compound, symmetry, case, functional, remark, result
non-crystalline In–Ga–Zn oxide with [In]:[Ga]:[Zn] = 1:2:1, -, "O atom (bonded to 3 Ga; 3.74 Å from the defect) at interstitial H (charge -1; as H on metal; nearest metals Ga at 1.6 Å, Zn at 2.1 Å, Ga at 2.7 Å, Ga at 3.1 Å and Ga at 3.2 Å)", r2SCAN, "not checked against measurements; a learned potential made the glass; usually not the lowest form at this charge; includes a lasting rearrangement of the glass; without the cell's charged background, about 0.2 eV higher per unit of positive charge; with the core hole its sign may differ", initial-state O 1s binding-energy shift (relative to its element's mean in the defect-free film) 0.75 eV; initial-state O 1s binding-energy shift (relative to the same atom without the defect) 0.01 eV
the gas-phase reaction InMe2Et → InHMe2 + C2H4, -, -, r2SCAN-D4//PBE0-D3(BJ), not checked against measurements, activation enthalpy at 298 K (one step) 132.9 kJ/mol
porous OSG (SiCOH) network of composition Si27C18O45H54 with three Si atoms for every two methyl groups, -, one Kr atom, PBE0-D3(BJ) on r2SCAN+rVV10 geometries, "not checked against measurements; the glass is a bond-switching model; in some cells what the saddle joins is unconfirmed, or a lower path may be missing, or the top is approximate, as no saddle converged", "barrier to permeation (highest point of the easiest path through the glass, relative to the free gas, median over 5 cells) -0.13 eV; barrier to diffusion (highest point of the easiest path through the glass, relative to the lowest site, median over 5 cells) 0.12 eV"
beta-silicon nitride, -, "vacancy–Ge complex (V(N)–Ge(Si)), on N bonded to 3 Si at 1.73 Å on average, magnetization 1 μB per cell at charge 0 and 0 μB per cell at charge -1, not the lowest-energy form at charge -1", DD-r2SCAN, such values missed their lab check, vertical emission energy if radiative (electron capture at charge 0) 2.12 eV; vertical photoionization energy (electron release from charge -1) 4.47 eV; vertical emission energy if radiative (hole capture at charge -1) 2.48 eV; vertical photoionization energy (hole release from charge 0) 4.83 eV
aluminum nitride (AlN), P6_3mc, "WZ, [2-1-10] tension, other σij = 0", r2SCAN, -, "transverse strain (perpendicular to the load and to [0001], at 1% tensile strain) -0.3 %; transverse strain (perpendicular to the load and to [0001], at 2.5% tensile strain) -0.7 %; transverse strain (perpendicular to the load and to [0001], at 5% tensile strain) -1.5 %; transverse strain (perpendicular to the load and to [0001], at 7.5% tensile strain) -2.4 %; transverse strain (perpendicular to the load and to [0001], at 10% tensile strain) -3.2 %; transverse strain (perpendicular to the load and to [0001], at 12.5% tensile strain) -4.2 %"
gaseous BrF, -, name: bromine monofluoride, B2GP-PLYP-D3(BJ)//ωB97X-D3(BJ), not checked against measurements, vertical ionization energy 11.69 eV; adiabatic ionization energy 11.60 eV; vertical electron affinity 0.92 eV; adiabatic electron affinity 2.36 eV; anion vertical detachment energy 4.17 eV
ZrAl, Cmcm, Al-on-Zr antisite (Al(Zr)), RPBE + dilute-defect thermodynamics, not checked against measurements, effective (Arrhenius) formation energy at 300 °C (stoichiometric crystal) 1.21 eV; effective (Arrhenius) formation energy at 300 °C (0.2 at.% excess Al) 0.00 eV; effective (Arrhenius) formation energy at 300 °C (0.2 at.% excess Zr) 2.42 eV
"Hf(NMe2)4 adsorbed on 4H-SiC(0001), with one OH on each top Si atom", -, "coverage 1.02 per nm², intact", r2SCAN+rVV10, "an idealized termination; at best metastable, as a reacted form is lower in r2SCAN+rVV10", net Bader charge on the adsorbate 0.15 e; vacuum level shift on adsorption -0.46 eV
gaseous SiF, -, name: fluorosilylidyne radical, ωB97M-V//ωB97X-D3(BJ), not checked against measurements, vertical ionization energy 7.26 eV; vertical electron affinity 0.67 eV; anion vertical detachment energy 0.81 eV
"slab model of the orthorhombic Pca21 HfO2 (101) surface (free-standing, 6 cation layers)", -, "polar direction c, 36 Å² surface cell with 1 H⁺ attached to the negative face and 1 OH⁻ to the positive face", r2SCAN+rVV10, not checked against measurements, polar displacement in the film's middle as a share of the bulk's (along the bulk's direction) 112 %; polar displacement of the cations relative to the anions in the film's middle (in-plane magnitude) 0.222 Å; polar displacement of the cations relative to the anions in the film's middle (toward the positive face) 0.234 Å
melt-quenched amorphous InGaZnO4 (quench rate 3 K/ps), -, "O atom (bonded to 1 In and 2 Ga; 3.22 Å from the defect) at an O vacancy (charge 0; the missing O was bonded to 3 In; nearest metals In at 1.9 Å, In at 2.0 Å, In at 2.1 Å, Zn at 2.9 Å and Ga at 3.4 Å)", r2SCAN, not checked against measurements; a learned potential made the glass; with the core hole its sign may differ, initial-state O 1s binding-energy shift (relative to its element's mean in the defect-free film) 0.50 eV; initial-state O 1s binding-energy shift (relative to the same atom without the defect) -0.12 eV
"Si(100)-(2×1), with one H on each dimer atom", -, "SiH2I2 adsorbed, 1.18 nm² cell", r2SCAN+rVV10, not checked against measurements, molecular adsorption energy (negative if bound) -0.37 eV
Mo(110) (clean surface), -, "bis(ethylcyclopentadienyl)ruthenium adsorbed on a full inhibitor layer of pyridine (bound by pyridine → C5H4N* + ½ H2; 4.6 per nm²), less one molecule per cell,, cell footprint 1.54 nm²", optB88-vdW//r2SCAN+rVV10, not checked against measurements, molecular adsorption energy (negative if bound) -1.10 eV
regular Si–Si bond near the Si(001)/SiO2 interface, -, "0.2 Å into the amorphous SiO2 from interface 2, total charge 0, reaction: Si-Si + H2O → Si-OH + H-Si", RPBE + transition-state theory with a kT/h prefactor, one path at one site in one model; the bonds that change differ from those named; an end point may not be fully relaxed; not checked against measurements, log10 of the zero-point-corrected forward rate per second (at 125 °C) -14.7; log10 of the zero-point-corrected forward rate per second (at 400 °C) -3.2; log10 of the zero-point-corrected reverse rate per second (at 125 °C) -7.0; log10 of the zero-point-corrected reverse rate per second (at 400 °C) 1.4
self-trapped holes (a peroxide at charge +2) in amorphous In-Zn oxide (In:Zn = 1:5), -, "on atoms within a few Å of an O site at the top of the valence band, originally bonded to Zn at 1.94 Å, Zn at 1.99 Å, Zn at 2.03 Å, Zn at 2.06 Å", DD-PBE0, "a learned potential made the glass; not checked against measurements, and a related check on crystals missed; one site in one model; includes a lasting rearrangement of the glass", transition level below conduction band (+2/0) 1.93 eV; transition level above valence band (+2/0) 0.97 eV
gas-phase EI fragmentation TeCl2 + e⁻ → [TeCl]⁺ + Cl + 2e⁻, -, -, ωB97M-V//ωB97X-D3(BJ), not checked against measurements, thermochemical threshold energy at 0 K 11.40 eV